1. RuCoGaGe (F-43m), (110) surface, 4.2 Å film: SevenNet-0 (machine-learned potential) surface formation energy 1.1 J/m2